With r2SCAN+rVV10, we obtain for Zn2PoO3Cl2 (space group P21/m) a D_calc of 5.62 g/cc and a cohesive energy of the solid of 3.48 eV atom⁻¹.

With r2SCAN+rVV10, we obtain for KMo3Te9 (space group Cm) a calculated E_gap of 0.0 eV.

With r2SCAN, we obtain for Sr4Ti5P2O9 (space group P4/mmm) a largest site-resolved magnetic moment of 0.32 μB, a μ_0M_s of 0.00 T, a Fermi-level spin polarization magnitude of 0.0 % and a FM stabilisation energy against the most favourable competing order of -8 meV per magnetic atom.

Calculations on trigonal La1 O6 Te1 Tl1 (space group P312, trigonal) with r2SCAN yield a formation energy per atom of -1.8 eV atom⁻¹.

Calculations on orthorhombic B2 Mo1 Ni1 (space group Pnma, orthorhombic) with r2SCAN yield a D_calc of 8.05 g/cc, a formation energy with respect to competing phases of -3 meV/atom, a cohesive energy of the solid of 6.08 eV atom⁻¹ and a density of states at the Fermi level of 0.28 per eV per atom.

With r2SCAN+D4, we obtain for Cu4SBr2 (space group P21) an electron band mass of 0.28 mₑ.

Calculations on orthorhombic H4 Mg2 Ru1 (space group Cmcm, orthorhombic) with r2SCAN+rVV10 yield a Brillouin figure (n⁷p²/ρv)_max of 189 10⁻⁹ m² s/kg, a pressure coefficient of the mean refractive index of 3.23 10⁻³ per GPa, a largest stress-optical coefficient of 10.3 per TPa and a largest longitudinal-mode acousto-optic figure of merit of 2.88 10⁻¹⁵ s³/kg.

Calculations on orthorhombic Al1 La1 Ni4 (space group Cmmm, orthorhombic) (element: Ni) with r2SCAN yield an average Ni 2p3/2 screening shift of -0.18 eV.

With r2SCAN+rVV10, we obtain for LiCaSb (space group Pnma) a V/N of 24 Å³/atom.

Calculations on tetragonal Al1 K1 S2 (space group I-42d, tetragonal) with r2SCAN yield a maximum longitudinal piezoelectric stress coefficient of 0.60 C m⁻², a d_h of 0.0 pC/N, a largest squared coupling factor of the longitudinal thickness mode of 8.4 %, a max. thickness-shear k² of 37.6 %, a largest transverse piezoelectric stress coefficient e31,f of a film clamped in plane of 1.53 C m⁻² and a largest ratio of the squared effective piezoelectric coefficient e31,f to the absolute permittivity of 24.0 GPa.

With HSE06, we obtain for LaFeN2 (space group I-42d) a calculated E_gap of 1.9 eV.

With HSE06, we obtain for trigonal Cd1 Mg1 S2 (space group P3m1, trigonal) a formation energy per atom of -1.2 eV atom⁻¹.

Calculations on monoclinic F12 Hg3 Rb2 Sn2 (space group C2/m, monoclinic) with an independent-particle absorption spectrum (r2SCAN+rVV10, shifted to HSE06's gap) yield a birefringence at a wavelength of 589 nm of 0.529, a real part of the complex refractive index at 589 nm of 1.85 and a calculated blueshift of the optical absorption onset from the electronic band gap of 0.10 eV.

With r2SCAN, we obtain for cubic Cd1 H6 Os1 Sr1 (space group F-43m, cubic) a magnetic moment per atom of 0.0 μ_B/atom.

Calculations on hexagonal Ba1 Cs3 Sb1 Te1 (space group P-6m2, hexagonal) (element: Ba) with r2SCAN+rVV10 yield a minimum r2SCAN+vdW frequency of the Γ-point optical and cell-doubling zone-boundary phonons of -26 cm⁻¹.

Calculations on rhombohedral C2 Re1 Sc1 (space group R3m, rhombohedral) with r2SCAN, from the Fermi surface yield a ⟨ω_p⟩ of 1.58 eV.

With HSE06, we obtain for SrBi2O4 (space group C2/m) a calculated E_gap of 3.7 eV.

Calculations on trigonal C4 K1 Tl1 (space group P-3m1, trigonal) with r2SCAN+rVV10 yield a spectral bandwidth of optical hyperbolicity of 0.50 eV, a C* (CIE L*C*h) of 13, a lightness L* of 69, an a* (redness/greenness) of -13, a yellowness (b*) of -1 and a lowest of the three principal plasma energies of 0.39 eV.

With r2SCAN, we obtain for rhombohedral Ag1 Cs3 O1 (space group R-3, rhombohedral) a high-frequency dielectric constant of 4.35, a min. optical phonon freq. of 8 cm⁻¹, a max. Gamma-point phonon frequency (incl. LO/TO splitting) of 324 cm⁻¹ and an Ag vibrational wavenumber (in phase with its own images) of 38 cm⁻¹.

With HSE06, we obtain for tetragonal La2 O4 Zn1 (space group I4/mmm, tetragonal) a magnetic moment per atom of 0.0 μ_B/atom.

With r2SCAN+rVV10, we obtain for cubic Cs3Sb a magnetic moment per atom of 0.0 μ_B/atom.

Calculations on orthorhombic Ca1 O6 Sr1 Ti2 (space group Pbcm, orthorhombic) with r2SCAN+rVV10 yield a magnetic moment per atom of 0.0 μ_B/atom.

With r2SCAN+rVV10, we obtain for Rb2PtI6 (space group I4/m) a formation energy per atom of -0.9 eV atom⁻¹.

Calculations on orthorhombic Ca2 Ga1 N1 (space group Cmcm, orthorhombic) with r2SCAN+rVV10 yield a V/N of 20 Å³/atom.